the aqueous equilibrium [Co(NH2OH)2(H2O)4]²⁺ + NH2OH ⇌ [Co(NH2OH)3(H2O)3]²⁺ + H2O, ligand, in any protonation state: hydroxylamine by ωB97M-V/SMD//B3LYP-D4 with 12 explicit outer waters (remark: this method missed its lab check; the method's mean absolute error on like measurements is 2.5 log units) => log10 of the binding constant at 25 °C 2.3, standard Gibbs energy of reaction at 25 °C -13.3 kJ/mol
complexation reaction [Co(H₂PO₄)₂(H₂O)₄] + H₂PO₄⁻ → [Co(H₂PO₄)₃(H₂O)₃]⁻ + H₂O in water, ligand, in any protonation state: phosphate by ωB97M-V/SMD//B3LYP-D4 with 12 explicit outer waters (remark: this method missed its lab check; the method's mean absolute error on like measurements is 2.5 log units) => log10 of the binding constant at 25 °C -1.2, standard Gibbs energy of reaction at 25 °C 6.7 kJ/mol
ligand substitution [Ga(NO₃)₂(H₂O)₄]⁺ + NO₃⁻ → [Ga(NO₃)₃(H₂O)₃] + H₂O in aqueous solution, ligand, in any protonation state: nitrate by r2SCAN-D4/SMD//B3LYP-D4 with 12 explicit outer waters (remark: the same calculation in ωB97M-V/SMD missed its lab check; the method's mean absolute error on like measurements is 2.9 log units) => log10 of the binding constant at 25 °C -5.8
the aqueous equilibrium [Au(H2O)2]⁺ + C10H12N2O8⁴⁻ ⇌ [Au(C10H13N2O8)(OH)]³⁻ + H2O, ligand, in any protonation state: ethylenediaminetetraacetate by r2SCAN-D4/SMD//B3LYP-D4 with 12 explicit outer waters (remark: the same calculation in ωB97M-V/SMD missed its lab check; the method's mean absolute error on like measurements is 2.9 log units) => log10 of the binding constant at 25 °C 15.4
[Cu(H₂O)₆]²⁺ + C₉H₆NO⁻ = [Cu(C₉H₆NO)(H₂O)₃]⁺ + 3 H₂O (aqueous), ligand, in any protonation state: 8-hydroxyquinolinate by ωB97M-V/SMD//B3LYP-D4 with 12 explicit outer waters (remark: this method missed its lab check; the method's mean absolute error on like measurements is 2.5 log units) => log10 of the binding constant at 25 °C 14.3, standard Gibbs energy of reaction at 25 °C -81.4 kJ/mol
aqueous equilibrium [Ce(H2O)8]³⁺ + C8H4O4²⁻ ⇌ [Ce(C8H4O4)(H2O)8]⁺, ligand, in any protonation state: phthalate by r2SCAN-D4/SMD//B3LYP-D4 with no outer waters (remark: the same calculation in ωB97M-V/SMD missed its lab check; the method's mean absolute error on like measurements is 10.1 log units; Ce's f orbital was held fixed, which can move it by several kJ/mol) => log10 of the binding constant at 25 °C 14.2